[r2SCAN] MnCu3Au12 (space group P4/mmm): 3d-projected local density of states at the Fermi level per eV per manganese atom = 0.26, 3d-projected local density of states at the Fermi level per eV per copper atom = 0.061, 5d-projected local density of states at the Fermi level per eV per gold atom = 0.11
[r2SCAN] SnB2S4 (space group Cccm): average electron effective mass = 0.88 m₀
[r2SCAN] KSr4Sb3O12 (space group Im-3m): energy separation ΔE to the next valence band = 0.00 eV
[r²SCAN shifted to the HSE06 gap] LiTlTiF6 (space group P312): ordinary refractive index at 589 nm = 1.63, n_c(589 nm) = 1.65